tetragonal CaRuSi (space group P4/nmm) by r²SCAN → net magnetic moment 0.00 μB per atom
trigonal TlThNS (space group P-3m1) by HSE06 → net magnetic moment 0.00 μB per atom
tetragonal MgIr4Al3 (space group P4/mmm) by PBEsol → net magnetic moment 0.00 μB per atom
trigonal KNa2S (space group P-3m1) by r²SCAN → net magnetic moment 0.00 μB per atom
GaF3 (space group Fd-3m) by r²SCAN → net magnetic moment 0.00 μB per atom
trigonal Sc2TiN3 (space group P-3m1) by r²SCAN → net magnetic moment 0.00 μB per atom
ZrNbAs (space group Pnma) by r²SCAN → net magnetic moment 0.00 μB per atom
CsRh2S2 (space group I4/mmm) by r²SCAN (remark: the magnetic order is undecided) → net magnetic moment 0.28 μB per atom
RhSbTe (space group P21/c) by r²SCAN → net magnetic moment 0.00 μB per atom
TiNb2ON4 (space group Cmc21) by r²SCAN → net magnetic moment 0.00 μB per atom
tetragonal ThRe2Si2 (space group I4/mmm) by r²SCAN → net magnetic moment 0.00 μB per atom
ZrTe5 (space group Cmcm) by r2SCAN+D4 → net magnetic moment 0.00 μB per atom
BiScS3 (space group Pnma) by r²SCAN → net magnetic moment 0.00 μB per atom
rhombohedral Ba2Pd3Pt (space group R-3m) by r²SCAN → net magnetic moment 0.00 μB per atom
cubic Ca2AuBi (space group Fm-3m) by PBE → net magnetic moment 0.00 μB per atom
LiHg2AsI2 (space group I-42d) by r2SCAN+rVV10 → net magnetic moment 0.00 μB per atom